First-principles data

SbNbO4 (C2/c, No. 15) by r2SCAN (remark: doubtful: two programs disagree under PBEsol) → conventional unit-cell parameter β 126.4 degrees